According to HSE06+D3(BJ), P4Se4Br3Cl (Cm) has a calculated lowest direct band-gap energy E_dir of 1.364 eV.
According to hybrid DFT (HSE06), MgYAuGa (F4̄3m, #216) (+1% uniaxial strain along [110]) (remark: doubtful) has a near-Fermi-level density of states (DOS, window half-width ≈ 0.2 eV) of 0.304 states/eV per atom and an average Fermi velocity of 8.874 10⁵ m/s.
At the r²SCAN+SOC level, fluorite-type AuIn₂ (+1.6% uniaxial strain along [111], other dimensions held) shows a near-Fermi-level density of states (DOS, window half-width ≈ 0.2 eV) of 0.336 states/eV per atom, an average Fermi velocity of 11.35 10⁵ m/s, a strain energy per atom of 1.419 meV atom⁻¹ and a σ (uniaxial, tension positive) of 1.408 GPa.
At the WC level, BaWSe₄ (I4₁/amd, #141) (+2% biaxial strain in the (001) plane) shows a calculated band-gap energy of 1.02 eV.
According to DFT (r2SCAN), SrAu₂Zn (R3̄m, #166) has a frequency of the lowest Γ-point optical mode (negative values denote imaginary frequencies) of 68.79 1/cm, a phonon resistivity ρph perpendicular to c at T = 300 K of 9.470 uOhm cm, a c-axis resistivity due to electron-phonon scattering at 300 K of 40.36 uOhm cm, an electron-phonon coupling constant λ of 0.404 and a mean free path le of conduction electrons at 300 K of 11.09 nm.
At the r²SCAN+rVV10 level, ScGeSb (P4/nmm, #129) shows a formation energy per atom of -0.57 eV/atom.
At the optB86b-vdW level, Li2HfIn3 (P4/mmm) shows a near-Fermi-level density of states (DOS, window half-width ≈ 0.4 eV) of 0.408 states/eV per atom.
According to DFT (LDA), Ta₂ZrSi₆ (C222, #21) has a near-Fermi-level density of states (DOS, window half-width ≈ 0.2 eV) of 0.211 states/eV per atom.
According to DFT-PBEsol, TiBiS₂ (P6̄m2, #187) (+3.6% shear strain between [11-20] and [0001]) (remark: doubtful) has an average Fermi velocity of 4.323 10⁵ m/s.
At the r²SCAN+SOC level, In₂BAlSb₄ (Pm, #6) shows a near-Fermi-level density of states (DOS, window half-width ≈ 0.2 eV) of 0.059 states/eV per atom.
According to DFT-PBEsol, BaAu₂Ga₂ (I4/mmm, #139) has an intrinsic resistivity at 300 K of 29.1 uOhm cm.
At the rev-vdW-DF2 level, WV₂B₆ (P6/mmm, #191) shows a near-Fermi-level density of states (DOS, window half-width ≈ 0.2 eV) of 0.440 states/eV per atom.
According to DFT-PBEsol, InAl₃PSb₃ (R3m, #160) (-3% uniaxial strain along [11-20]) (remark: without LO-TO splitting) has a top zone-centre optical mode of 419 1/cm.
According to PBEsol+SOC, CoAg₂SnTe₄ (I4̄2m, #121) (remark: not the ground state) has a near-Fermi-level density of states (DOS, window half-width ≈ 0.2 eV) of 0.566 states/eV per atom, a largest single-site spin moment (m_max) of 1.903 Bohr magnetons and a max. abs. orbital moment on a single atom of 0.181 Bohr magnetons.
According to DFT (LDA), PtS₂ (P6₃mc, #186) has a frequency of the lowest Γ-point optical mode (negative values denote imaginary frequencies) of 31.94 1/cm.
At the MACE-MPA-0 (machine-learned potential) level, Y2Au2Te (P-6m2) shows a K0 of 69 GPa.
According to PET-OMat-S (machine-learned potential), BaSrAg₂S₂Se (Cm, #8) has a formation energy per atom of -1.20 eV/atom.
According to DFT (LDA), InSbTe₄ (C2/m, #12) (remark: doubtful: it includes the strain energy of another functional's geometry) has a formation energy per atom of -0.11 eV/atom.
At the PET-OMAD-S (machine-learned potential) level, WN (Pnma, #62) shows a Debye temperature ΘD from the average sound velocity of 517.1 K.
According to BEEF-vdW, AgGeP (R3m, #160) (on the lattice of AuGeP) has a frequency of the lowest Γ-point optical mode (negative values denote imaginary frequencies) of 62.59 1/cm.
According to TASK, SeO2 (Ama2) has a calculated band-gap energy of 4.46 eV.
According to G0W0+BSE, MgSnBr₆ (R3̄, #148) has a binding energy E_bind of the lowest momentum-direct exciton of 0.537 eV and an energy of the lowest optically active exciton of 2.535 eV.
According to GFN1-xTB (tight binding), 2H-NbSe₂ (+1.5% biaxial strain in the (0001) plane) (remark: without LO-TO splitting) has a top zone-centre optical mode of 257 1/cm.
At the DFT (r2SCAN) level, Cd₅HgSSe₅ (R3, #146) shows a directional harmonic mean hole mass ⟨1/mh*⟩⁻¹ of 0.237 m0.
According to HISS, SnPb₅S₆ (P3̄1m, #162) has a volume per atom of 26.6 Å3/atom.
At the DFT-PBEsol level, LaScGa4 (P6/mmm) shows a volume per atom of 19.6 Å3/atom.
At the hybrid DFT (HSE06) level, Cs₂RbGaF₆ (R3̄, #148) (remark: doubtful: it includes the strain energy of another functional's geometry) shows a formation energy per atom of -2.92 eV/atom.
At the DFT-PBEsol level, MgGeN2 (R-3m) (-1% uniaxial strain along [11-20]) shows a volume per atom of 9.4 Å3/atom.
At the GFN1-xTB (tight binding) level, Ge3Si (P-4m2) (+3% uniaxial strain along [001]) shows a strain energy per atom of 4.871 meV atom⁻¹ and a σ (uniaxial, tension positive) of 2.236 GPa.
According to SevenNet-l3i5 (machine-learned potential), ZrNi₂Cu (I4̄m2, #119) has a volume per atom of 13.7 Å3/atom.
According to MACE-MPA-0 (machine-learned potential), BaLiIn₃ (I4̄m2, #119) has a volume per atom of 29.2 Å3/atom.
According to DFT (r2SCAN), In7N2P4As (R3m) (-2.25% uniaxial strain along [11-20]) has a volume per atom of 22.8 Å3/atom.